Computed values

trigonal Pt7Au2 [P-31m, #162], (10-10)-oriented surface, film thickness 8.4 Å by EAM (force field) -> surface formation energy 1.93 J m⁻²
orthorhombic VMo2TaS8 [Pmm2, #25], Bi(Mo) defect (site 2 of 2), substituted fraction x = 1/4 by optB88-vdW (remark: doubtful: it includes the strain energy of another functional's geometry) -> ΔE_sub 5.00 eV
rhombohedral RbNa2Au3BiSb [R3m, #160] by SevenNet-l3i5+D3(BJ) (machine-learned potential) -> volume 26.7 Å³/atom
Pu2O3 [P-3m1] by LDA+U (remark: doubtful) -> computed band gap 0.00 eV
K2Cd2STe2 [C2/m], neutral Te interstitial, 28-atom cell, from the pure elements by DFT (LDA) (remark: doubtful: it includes the strain energy of another functional's geometry) -> formation energy E_f 0.56 eV
monoclinic VSn2PtS7Te [Cm, #8] by DFT-r2SCAN -> computed band gap 0.00 eV
Ti4NbGa3 [I4/mmm] by r2SCAN+SOC -> computed band gap 0.00 eV
orthorhombic Sc5Te2 [Cmcm, #63], neutral V(Sc) defect (site 2 of 5), 28-atom supercell, Sc-rich conditions by DFT-r2SCAN -> formation energy E_f 0.38 eV
Ba4Ag2O [P21/m], (010) surface, 11.7 Å film by DFT-r2SCAN -> work function Φ 2.27 eV
vacancy-ordered double perovskite Cs2TeCl6, neutral V(Cl) defect, 36-atom cell, chemical potentials of the pure elements by DFT-PBEsol -> formation energy E_f 1.99 eV
Ti4InGeN2 [P-6m2], (11-20) surface, 6.0 Å film by r2SCAN+SOC (remark: doubtful: it includes the strain energy of another functional's geometry) -> surface formation energy 1.89 J m⁻²
tetragonal Sc2Zr2BiAs [I4mm, #107] by HSE03 -> electronic DOS in a window of about ±0.4 eV centered on the Fermi energy 0.766 states/eV per atom
tetragonal MgHf2Ir3 [P4/mmm, #123], (1 0 1)-oriented surface, film thickness 9.0 Å by mBEEF (remark: doubtful: it includes the strain energy of another functional's geometry) -> surface formation energy 2.39 J m⁻²
Ca2Ir3Si [R-3m], neutral Si vacancy, 24-atom cell, from the pure elements by DFT-r2SCAN -> formation energy E_f 3.38 eV
monoclinic FeTaO4 [C2/m, #12] by DFT-HSE06 -> computed band gap 3.05 eV
orthorhombic Cs2MgZnAg2S4 [C222, #21] by r2SCAN-L -> alloy formation enthalpy from the Cmme parent compounds CsMgAgS2 and CsZnAgS2 -2.508 meV per atom
rhombohedral TiV2NiSi2 [R-3m, #166], (11-20)-oriented surface, film thickness 7.4 Å by DFT-r2SCAN -> computed band gap 0.00 eV
rhombohedral CuO2Br [R-3m, #166], (11-20)-oriented surface, film thickness 7.9 Å by DFT-r2SCAN -> net magnetization 0.25 Bohr magnetons per atom
YNi4Ga6 [P-6m2], neutral Ni vacancy (8-fold site), 33-atom cell, from the pure elements by DFT-r2SCAN -> formation energy E_f 1.21 eV
monoclinic ScAg8Zn2 [C2/m, #12], (1 1 0)-oriented surface, film thickness 4.0 Å by DFT-r2SCAN -> electronic DOS in a window of about ±0.2 eV centered on the Fermi energy 0.478 states/eV per atom
orthorhombic Ga2Al3PAs4 [Imm2, #44], neutral Al(As) defect (site 2 of 4), 30-atom cell, chemical potentials of the pure elements by r2SCAN+D3(BJ) -> formation energy E_f 3.74 eV
trigonal Ta4Sn8Pt4PSe31 [P3m1, #156] by DFT-r2SCAN -> electronic DOS in a window of about ±0.4 eV centered on the Fermi energy 0.246 states/eV per atom
rhombohedral Tl2InBiBr6 [R3, #146], neutral H(i) defect, 30-atom simulation cell by DFT-PBEsol -> cell spin magnetic moment 1 μB, maximum atom-resolved spin moment 0.079 μB
monoclinic CoCu5Al4 [C2/m, #12], (0 1 0)-oriented surface, film thickness 4.0 Å by DFT-HSE06 -> computed band gap 0.00 eV